Computed values

With r²SCAN molecular dynamics, we obtain for one impact of a neutral 75 eV Ar atom on clean (111) surface of copper (normal incidence, aimed 0.1 Å from the topmost Cu atom, impact parameters 0.10 Å to top-layer Cu and 1.36 Å to Cu lying 2.1 Å below the top, slab temperature 0 K, depth measured from the topmost host atom (negative above it)) (remark: the pseudopotentials make the closest collision's repulsion too high; one trajectory, not a mean) a projectile depth at 24.4 fs of -1.13 Å, a projectile depth at 35.3 fs of -1.68 Å, a projectile depth at 46.5 fs of -2.27 Å, a projectile depth at 58.3 fs of -2.90 Å, a projectile depth at 69 fs of -3.48 Å and a projectile depth at 80 fs of -4.09 Å.